| Compound | Symmetry | Method | Mean atomic volume [Å^3/atom] |
|---|---|---|---|
| trigonal HfN3Zr2 | P-3m1 | MACE-MPA-0 (machine-learned potential) | 12.0 |
| monoclinic Al3As4Ga3P2 | Cm | PBEsol | 21.9 |